Computed values

the CH2CNC adsorbate on Rh(111) was studied in rev-vdW-DF2 (remark: this method missed its lab check), where its formation energy relative to CH4(g), NH3(g) and H2(g) equals 4.22 eV.
Within r2SCAN+rVV10//rev-vdW-DF2, Ti(CH3) adsorbed on Si-terminated TiSi(210) (axes b < c < a) (remark: the same calculation in rev-vdW-DF2 missed its lab check) is found to have a ΔEf (vs. Ti(s), CH4(g), H2(g)) of 0.72 eV.